First-principles data

Q: What does PBEsol ΔSCF on r2SCAN+rVV10 geometries give for an O atom (in CO2; bonded to C) of reacted CO2 (turned into C2H3O2 (with CH3 from the slab, on Si)) on α-cristobalite SiO₂(101) with a surface Si–CH₃ density of 4.9 nm⁻² (areal coverage of 0.61 per square nanometer) (remark: its lab check passed, but had no case like this; other products may be lower)?
A: The core-level O 1s binding energy (from the vacuum level of the adsorbate-free surface, calibrated to one measured line) is 537.02 eV and the core-level O 1s binding-energy shift (relative to the substrate's own line) is 0.22 eV.

Task: estimate the r2SCAN+rVV10 result for the reaction Si2H6(g) → SiH3* + SiH3* (dissociative adsorption; the two halves go to facing atoms of two dimer rows) at whichever two nearby dimer atoms give the lowest path (bare Si and bare Si) on clean Si(001)-2×1, strained by −3.0% in its plane (2.22 nm² cell) (remark: a state with two lone dangling bonds may have a lower, spin-polarized form).
Answer: length of the new Si-Si bond in the product (shorter of two) 2.34 Å and length of the new Si-Si bond in the product (longer of two) 2.35 Å

Task: estimate the PBEsol on r2SCAN+rVV10 geometries result for a freestanding Hf₀.₅Zr₀.₅O₂ membrane with (110) faces and 4 cation layers, derived from the tetragonal P42/nmc polymorph (Miller indices referred to a 3.6 × 3.6 × 5.2 Å cell, alternating Hf and Zr planes, 2 H₂O adsorbed per 26 Å² cell on each surface) (remark: the same calculation in r2SCAN+rVV10 missed its lab check; the bare film was held to its symmetry).
Answer: energy change from the bare film (per H2O taken up, negative if favorable) -1.943 eV

Task: estimate the LAK on r2SCAN geometries result for an In atom (bonded to 5 O at 2.04 to 2.28 Å) in amorphous InGaZnO_x (In/Ga/Zn molar ratio 2/1/3) (no defects, quench #1) (remark: such values missed their lab check, which had only other elements; a learned potential made the glass).
Answer: quadrupole coupling C_Q of ¹¹⁵In -191 MHz

Q: What does GGA-PBEsol give for a single Ru adatom at an A step (with a square microfacet), with Ag in every third site of its edge, of Ru(0001) (remark: the adatom is metastable, as it's lower once it enters or rearranges the surface; the added element's arrangement is assumed)?
A: The energy at the step's foot relative to the terrace is -1.103 eV.

Task: estimate the DD-PBE0 on r2SCAN+rVV10 geometries result for rutile TiO₂ codoped with 4 Mg_Ti and 8 Ta_Ti per 12 f.u. (lowest-energy configuration found, relaxed to zero stress, space group P42/mnm) (remark: not checked against measurements).
Answer: theoretical band gap 4.7 eV

Task: estimate the GGA-PBEsol result for antipolar orthorhombic (Pbca) HfO2 with La on 12.5% of the cation sites, Ti on 6.25% of the cation sites and compensating vacancies on 3.12% of the O sites (stress-free, one quasi-random Hf26La4Ti2O62 cell) (remark: not checked against measurements; the polar phase is strongly distorted).
Answer: energy relative to the polar Pca21 phase -12.3 meV per formula unit

Q: What does r2SCAN-D4//PBE0-D3(BJ) give for the gas-phase reaction Zr(OMe)4 + HF → ZrF(OMe)3 + MeOH (remark: not checked against measurements; the saddle lies below the separated products; the reactants first form a complex; the barrier from the reactants' complex may be much higher)?
A: The activation enthalpy at 298 K (one step, from separated reactants) is -53.6 kJ/mol.

Q: What does GGA-PBEsol give for the band of the N-H stretch of weakly hydrogen-bonded NH bonded to two Si (one mode per cell) at the reacting site before the step N-H* + Hf(NEtMe)4 → N-Hf(NEtMe)3* + HNEtMe on β-Si₃N₄(0001) with NH₂ and NH coverages of 6.0 and 6.0 nm⁻² (cell area 1.5 nm²) (remark: such values missed their lab check in r2SCAN+rVV10)?
A: The harmonic wavenumber is 3162 cm-1.

Q: What does r2SCAN+rVV10 give for antipolar orthorhombic (Pbca) Hf0.5Zr0.5O2 with La on 12.5% of the cation sites and F on 6.25% of the anion sites (stress-free, one quasi-random Hf14Zr14La4O60F4 cell)?
A: The effective coordination number of La is 7.0, the mean bond length of La is 2.391 Å, the effective coordination number of Hf is 6.7, the mean bond length of Hf is 2.139 Å, the effective coordination number of Zr is 6.7 and the mean bond length of Zr is 2.150 Å.

Task: estimate the r2SCAN+rVV10 result for the reaction O-H* + Mo(PhEt)2 → O-Mo(PhEt)(PhEt·H)* (Mo(PhEt)2 = bis(ethylbenzene)molybdenum) at a full inhibitor layer of bis(dimethylamino)dimethylsilane (bound by SiMe2(NMe2)2 + H* → SiC4H12N* + C2H7N; 1.8 per nm²), less one molecule per cell, on amorphous Al₂O₃ with 7.2 OH/nm² (1.11 nm² supercell) (remark: not checked against measurements; an unconfirmed saddle; one patch of a glass that a learned potential made; the slab has a lower form).
Answer: transition-state energy (relative to the separated reactants) 0.37 eV and shift of the transition-state energy by the inhibitor (inhibited less uninhibited surface, each at its best site) 0.10 eV

Task: estimate the r2SCAN with semicore states result for an O atom (bonded to 4 In at 2.08 to 2.27 Å) in amorphous In-Zn oxide (In:Zn = 5:1) (defect-free, quenched sample 1) (remark: such values missed their lab check; a learned potential made the glass).
Answer: quadrupole coupling C_Q of ¹⁷O 2.71 MHz

Q: What does PBE0-D3(BJ) give for gaseous CoCl2(NH3)?
A: The energy of the broken-symmetry doublet relative to the quartet is 76.3 kJ/mol.

Task: estimate the r²SCAN result for a Ga atom (bonded to 4 O and 1 H; to 4 O without the defect; 1.88 Å from the defect) at interstitial H (charge -1; as H on metal; nearest metals In at 1.7 Å, Ga at 1.9 Å, Ga at 2.9 Å, In at 3.4 Å and In at 3.5 Å) in non-crystalline InGaZnO₄ (remark: such values missed their lab check; a learned potential made the glass; usually not the lowest form at this charge).
Answer: quadrupole coupling C_Q of ⁷¹Ga 20.3 MHz and field-gradient asymmetry η 0.64

Task: estimate the r²SCAN result for an O atom (bonded to 1 In and 2 Ga; 3.44 Å from the defect) (the lower in coupling of 2 such) at an O vacancy (charge +2; the missing O was bonded to 1 In and 2 Ga; nearest metals Ga at 1.7 Å, Ga at 1.9 Å, In at 2.2 Å, In at 3.2 Å and Ga at 3.5 Å) in indium gallium oxide (amorphous, 1 In per 2 Ga) (remark: such values missed their lab check; a learned potential made the glass).
Answer: quadrupole coupling C_Q of ¹⁷O 4.94 MHz and field-gradient asymmetry η 0.73

Task: estimate the r2SCAN+rVV10 result for the Ta(110)/wz-GaN(0001)/Ta(110) heterostructure under short-circuit conditions (8 cation planes thick, bcc Ta strained to fit the film, single domain) (remark: not checked against measurements; an interface reacted; carriers spilled into the film in r2SCAN+rVV10, so barriers and fields reflect a pinned band edge, not the interface).
Answer: out-of-plane zero-field polarization of the structure in the film's middle (counted from the layered hexagonal structure) 137.1 μC/cm² and electric displacement field in the film's middle 141.3 μC/cm²

Task: estimate the r2SCAN + a Boltzmann size-effect model result for C40 VSi₂ (P6₂22) ((101̄1) single crystal, transport along [1̄21̄0], fully diffuse surface scattering (p = 0)) (remark: not checked against measurements; its bulk resistivity comes from a calculation that missed its lab check).
Answer: square-wire resistivity at 295 K (5 nm wide) 101 μΩ cm, square-wire resistivity at 295 K (10 nm wide) 85.5 μΩ cm and square-wire resistivity at 295 K (20 nm wide) 77.5 μΩ cm

Q: What does LDA give for the antipolar Pbca phase of ZrO₂ with 3.12% cation-site Ta and 1.56% anion-site N substitution (cell and ions relaxed to zero stress, single Zr₃₁TaO₆₃N SQS cell) (remark: not checked against measurements)?
A: The shortest edge of the pseudocubic cell is 4.983 Å, the middle edge of the pseudocubic cell is 5.029 Å and the longest edge of the pseudocubic cell is 5.206 Å.

Task: estimate the r2SCAN+rVV10 result for the reaction Si (adatom) + In (top layer) → Si (top layer) + In (adatom) (incorporation of an adatom) on unpassivated clean InP(110) surface (1.47 nm² surface cell).
Answer: mean length of the Si atom's bonds to the host (as an adatom) 2.51 Å and mean length of the Si atom's bonds to the host (in the top layer) 2.42 Å

Q: What does r2SCAN+rVV10 give for an adatom of H on the Se face on free-standing monolayer WSSe (Janus 2H) (remark: the same atoms are lower as another defect; not checked against measurements)?
A: The formation energy when neutral (from H2 gas) is 2.00 eV.

Task: estimate the r2SCAN-D4//ωB97X-D3(BJ) result for the gas-phase dissociation InH2(OH2) → InH(OH2) + H (remark: not checked against measurements).
Answer: bond dissociation energy at 0 K 1.64 eV

Q: What does PBEsol on rescaled r2SCAN geometries (VASP) give for Fe on In's site at the intrinsic stacking fault on (111) in InP (F-43m) (charge 0) (remark: not checked against measurements)?
A: The segregation energy (on the site nearest the fault plane, negative if bound) is 0.002 eV and the segregation energy (on the lowest site near the fault, negative if bound) is -0.006 eV.

Task: estimate the vdW-DF2 result for PhNH2 on bare Ni(111) (molecular adsorption, coverage 1.20 nm⁻²).
Answer: shortest bond from adsorbate N to surface Ni 2.18 Å

Q: What does HSE06 on r2SCAN+rVV10 geometries give for a free-standing (101) film of 8 cation layers cut from polar orthorhombic (Pmn21) HfO2 (indexed on a 3.4 × 5.1 × 3.8 Å cell, bare, faces named by its polarization as cut) (remark: not checked against measurements; the film left that phase as it relaxed, and what it became depends on the search; the k-mesh can miss a band edge)?
A: The ionisation energy (polarization's positive face) is 8.26 eV, the ionisation energy (polarization's negative face) is 8.13 eV, the electron affinity (polarization's positive face) is 2.93 eV, the electron affinity (polarization's negative face) is 2.80 eV and the theoretical band gap (counting any surface states) is 5.3 eV.